Sc3RhPd2Ga3 (P-62m); r²SCAN; number of electrons in occupied 3d states per Sc atom: 1.8; band center ε_3d − EF of occupied Sc states: -2.22 eV; number of electrons in occupied 4d states per Rh atom: 8.4; band center ε_4d − EF of occupied Rh states: -2.67 eV; number of electrons in occupied 4d states per Pd atom: 9.2; band center ε_4d − EF of occupied Pd states: -3.72 eV
tetragonal MgCoF4 (I-42m, tetragonal); r2SCAN+U; number of electrons in occupied 3d states per Co atom: 7.1; occupied Co 3d band center relative to the valence band maximum: -2.03 eV; number of electrons in occupied 2p states per F atom: 5.8; occupied F 2p band center relative to the valence band maximum: -3.89 eV
V3Co5 (Cmmm); r²SCAN; number of electrons in occupied 3d states per V atom: 4.0; band center ε_3d − EF of occupied V states: -2.50 eV; number of electrons in occupied 3d states per Co atom: 7.8; band center ε_3d − EF of occupied Co states: -2.63 eV
orthorhombic CdP2O6 (P2_12_12_1, orthorhombic); r²SCAN; number of electrons in occupied 4d states per Cd atom: 10; occupied Cd 4d band center relative to the valence band maximum: -5.53 eV; number of electrons in occupied 3p states per P atom: 1.1; occupied P 3p band center relative to the valence band maximum: -5.67 eV; number of electrons in occupied 2p states per O atom: 5.1; occupied O 2p band center relative to the valence band maximum: -2.83 eV
rhombohedral YSc2Zn9 (R-3m, rhombohedral); r²SCAN; number of electrons in occupied 4d states per Y atom: 2.8; band center ε_4d − EF of occupied Y states: -2.21 eV; number of electrons in occupied 3d states per Sc atom: 2.2; band center ε_3d − EF of occupied Sc states: -1.47 eV; number of electrons in occupied 3d states per Zn atom: 10; band center ε_3d − EF of occupied Zn states: -7.58 eV
tetragonal MnIr4Al5 (P4/mmm, tetragonal); r²SCAN; number of electrons in occupied 3d states per Mn atom: 5.9; band center ε_3d − EF of occupied Mn states: -2.29 eV; number of electrons in occupied 5d states per Ir atom: 8.2; band center ε_5d − EF of occupied Ir states: -3.86 eV; number of electrons in occupied 3p states per Al atom: 2.2; band center ε_3p − EF of occupied Al states: -5.06 eV
trigonal PdCrIrO6 (P-31c, trigonal); r²SCAN; number of electrons in occupied 4d states per Pd atom: 8.0; band center ε_4d − EF of occupied Pd states: -4.02 eV; number of electrons in occupied 3d states per Cr atom: 4.0; band center ε_3d − EF of occupied Cr states: -3.25 eV; number of electrons in occupied 5d states per Ir atom: 6.4; band center ε_5d − EF of occupied Ir states: -4.58 eV
tetragonal LaMgCoAl2 (P4/mmm, tetragonal); r²SCAN; number of electrons in occupied 3p states per Al atom: 2.2; band center ε_3p − EF of occupied Al states: -2.75 eV